Simulation summary

Formula & System & Theory & Remark & Absolute height of the 1st of 3 peaks in the oxygen K-edge absorption spectrum [Mb] & O K-edge XANES peak height (absolute cross section, 2nd of 3 peaks) [Mb] & σ_peak (O K-edge XAS, peak 3 of 3) [Mb] \\
\hline
amorphous InGaZnO₄ & O atom (neighbours Zn at 1.90 Å (which has 5 O), In at 2.04 Å (5 O), In at 2.19 Å (6 O)), defect-free, melt-quenched sample 2, broadened by 1 eV, energy scale aligned to the experimental peak of ZnO & r²SCAN with half a core hole & not checked against measurements; a learned potential made the glass & 1.06 & 0.67 & 0.83 \\